DFT results

lithium gallium nitride Li3Ga7N8 in Pmc2_1, (100) face
functional: DFT (r2SCAN)
remark: may be polar
γ_surf: 1.61 J/m2

intermetallic TaCoNi2 in I4/mmm, (001) face
functional: DFT (r2SCAN)
γ_surf: 2.84 J/m2

Sr3Sc2Si3O12 in Ia-3d, (211) face
functional: DFT (r2SCAN)
remark: may be polar
γ_surf: 1.77 J/m2

iron nickel silicide FeNi6Si in Fm-3m, (331) face
functional: DFT (r2SCAN)
γ_surf: 2.43 J/m2

ZnB2O4 in I-4, (112) surface
functional: DFT (r2SCAN)
γ_surf: 1.19 J/m2

lithium mercury tin fluoride Li2HgSn2F12 in P312, (11-20) face
functional: r²SCAN+rVV10
γ_surf: 0.58 J/m2

lanthanum nickel boride LaNi4B in P6/mmm, (10-10) face, spin polarisation off
functional: DFT (r2SCAN)
γ_surf: 1.86 J/m2

intermetallic Zr2Fe3Ni in P-43m, (110) face
functional: DFT (r2SCAN)
γ_surf: 2.33 J/m2

PrNiGa in Pnma, (101) surface, no spin
functional: DFT (r2SCAN)
γ_surf: 0.93 J/m2

tungsten osmium nitride W2OsN in P6_3/mmc, (0001) face
functional: DFT (r2SCAN)
γ_surf: 2.66 J/m2

Gd2Th2UO10 in R-3m, (01-18) surface
functional: DFT (r2SCAN)
γ_surf: 1.03 J/m2

lead titanium sulfide Pb2TiS4 in Pbam, (111) face
functional: r²SCAN+rVV10
remark: perhaps lowered by a distortion
γ_surf: 0.36 J/m2

CuGeAsTe in R3m, (01-12) face
functional: r²SCAN+rVV10
γ_surf: 0.45 J/m2

scandium indium aluminum oxide ScInAl2O6 in R3, (2-1-13) face
functional: DFT (r2SCAN)
γ_surf: 1.83 J/m2

barium mercury oxide BaHgO2 in P6_3/mcm, (21-30) face
functional: r²SCAN+rVV10
γ_surf: 0.57 J/m2

nickel vanadium oxide NiV3O6 in Ia-3, (100) face
functional: DFT (r2SCAN)
γ_surf: 1.43 J/m2